First-principles data

Formula & Space group & Method & Bulk modulus [GPa] \\
\hline
SnTe2 & Pa-3 & DFT (r2SCAN) & 32 \\
Sc$_3$HfC$_2$ & P$\bar{3}$m1 & DFT-LDA & 96 \\
Ba$_8$Bi$_4$Rh$_3$IrO$_{20}$ & P1 & r2SCAN+rVV10 & 89 \\
Al$_3$O$_4$(OH) & Cc & DFT (r2SCAN) & 213 \\